With r²SCAN, we obtain for a Zn atom (bonded to 4 O; 1.91 Å from the defect) at an O vacancy (charge 0; the missing O was bonded to 4 Zn; nearest metals Zn at 1.5 Å, Zn at 1.6 Å, Zn at 1.9 Å, Zn at 2.2 Å and Zn at 3.1 Å) in amorphous Ga-Zn-O with Ga:Zn = 1:2 (remark: such values missed their lab check; a learned potential made the glass) a ⁶⁷Zn NQCC (C_Q) of 14.4 MHz and an EFG asymmetry parameter η of 0.51.

Calculations on a Zn atom (bonded to 4 O; 3.25 Å from the defect) at an O vacancy (charge 0; the missing O was bonded to 3 In and 1 Ga; nearest metals In at 1.9 Å, In at 2.1 Å, In at 2.3 Å, Ga at 2.9 Å and Zn at 3.3 Å) in amorphous In-Ga-Zn oxide (In:Ga:Zn = 3:1:2) with LAK on r2SCAN geometries (remark: such values missed their lab check; a learned potential made the glass) yield a ⁶⁷Zn NQCC (C_Q) of 8.8 MHz.

With HSE06 on r2SCAN geometries, we obtain for a Zn atom (bonded to 3 O; to 4 O without the defect; 2.36 Å from the defect) at interstitial H (charge -1; as H on metal; nearest metals Ga at 1.5 Å, Zn at 2.4 Å, Ga at 2.5 Å, Ga at 2.9 Å and Ga at 3.3 Å) in amorphous Ga-Zn-O with Ga:Zn = 2:1 (remark: such values missed their lab check; a learned potential made the glass; usually not the lowest form at this charge) a ⁶⁷Zn NQCC (C_Q) of 56.2 MHz.

Calculations on a Zn atom (bonded to 4 O; 3.23 Å from the defect) at interstitial H (charge -1; as H on metal; nearest metals Zn at 1.6 Å, Ga at 2.6 Å, Zn at 2.7 Å, Zn at 3.0 Å and Ga at 3.0 Å) in amorphous Ga-Zn-O with Ga:Zn = 1:5 with r²SCAN (remark: such values missed their lab check; a learned potential made the glass; usually not the lowest form at this charge; includes a lasting rearrangement of the glass) yield a ⁶⁷Zn NQCC (C_Q) of 22.8 MHz and an EFG asymmetry parameter η of 0.86.

Calculations on a Zn atom (bonded to 4 O at 1.92 to 2.01 Å) in amorphous Ga-Zn oxide (Ga:Zn = 1:1) (defect-free, quenched sample 6) with r2SCAN with semicore states (remark: such values missed their lab check; a learned potential made the glass) yield a ⁶⁷Zn NQCC (C_Q) of -15.1 MHz.

Calculations on a Zn atom (with a share of the trapped electrons; neighbours O at 1.87 and 2.00 Å; nearest metal Zn at 2.35 Å; 1.99 Å from the defect) at an O vacancy holding one H (charge -1; as H on metal; the missing O was bonded to 1 In and 3 Zn; nearest metals Zn at 1.9 Å, Zn at 2.0 Å, Zn at 2.1 Å, In at 2.6 Å and Zn at 3.1 Å) in amorphous In-Zn-O with In:Zn = 1:5 with r²SCAN (remark: such values missed their lab check; a learned potential made the glass; metals trap two of the electrons, and in HSE06 such forms are almost never as stable as charge +1) yield a ⁶⁷Zn NQCC (C_Q) of 41.5 MHz and an EFG asymmetry parameter η of 0.80.

Calculations on a Zn atom (bonded to 4 O; 2.81 Å from the defect) at an O vacancy holding one H (charge +1; as H on metal; the missing O was bonded to 1 In and 2 Zn; nearest metals Zn at 1.7 Å, Zn at 1.7 Å, Zn at 2.8 Å, In at 3.0 Å and In at 3.3 Å) in amorphous indium gallium zinc oxide with an atomic ratio of In:Ga:Zn = 1:1:4 with LAK on r2SCAN geometries (remark: such values missed their lab check; a learned potential made the glass; includes a lasting rearrangement of the glass) yield a ⁶⁷Zn NQCC (C_Q) of -17.6 MHz.

With LAK on r2SCAN geometries, we obtain for a Zn atom (bonded to 4 O; 3.05 Å from the defect) at an O vacancy (charge +2; the missing O was bonded to 1 In and 3 Zn; nearest metals In at 1.9 Å, Zn at 2.2 Å, Zn at 2.6 Å, Zn at 3.0 Å and Zn at 3.3 Å) in amorphous In-Zn-O with In:Zn = 1:1 (remark: such values missed their lab check; a learned potential made the glass; includes a lasting rearrangement of the glass) a ⁶⁷Zn NQCC (C_Q) of 51.5 MHz.

With LAK on r2SCAN geometries, we obtain for a Zn atom (bonded to 5 O at 1.99 to 2.18 Å) in amorphous In-Zn-O with In:Zn = 1:2 (no defects, quench #5) (remark: such values missed their lab check; a learned potential made the glass) a ⁶⁷Zn NQCC (C_Q) of 14.7 MHz.

Calculations on a Zn atom (bonded to 4 O at 1.98 to 2.04 Å) in amorphous In-Zn-O with In:Zn = 1:3 (no defects, quench #6) with r2SCAN with semicore states (remark: such values missed their lab check; a learned potential made the glass) yield a ⁶⁷Zn NQCC (C_Q) of 19.0 MHz.

Calculations on a Zn atom (bonded to 3 O; to 4 O without the defect; 1.70 Å from the defect) at an O vacancy with one H 3.0 Å away (charge -1; as H on metal; the missing O was bonded to 1 Ga and 2 Zn; the metals nearest to the vacant site are Ga at 1.6 Å, Zn at 1.7 Å, Zn at 2.0 Å, Zn at 3.0 Å and Zn at 3.2 Å) in amorphous indium gallium zinc oxide with an atomic ratio of In:Ga:Zn = 5:1:3 with HSE06 on r2SCAN geometries (remark: such values missed their lab check; a learned potential made the glass; it may ionize in a larger cell; metals trap two of the electrons, and in HSE06 such forms are almost never as stable as charge +1) yield a ⁶⁷Zn NQCC (C_Q) of -10.7 MHz.

Calculations on a Zn atom (bonded to 4 O; 3.72 Å from the defect) at interstitial H (charge -1; as H on metal; nearest metals In at 1.8 Å, In at 2.3 Å, In at 2.5 Å, In at 3.1 Å and In at 3.1 Å) in amorphous In-Zn-O with In:Zn = 5:1 with r²SCAN (remark: such values missed their lab check; a learned potential made the glass; usually not the lowest form at this charge; includes a lasting rearrangement of the glass) yield a ⁶⁷Zn NQCC (C_Q) of 18.2 MHz and an EFG asymmetry parameter η of 0.88.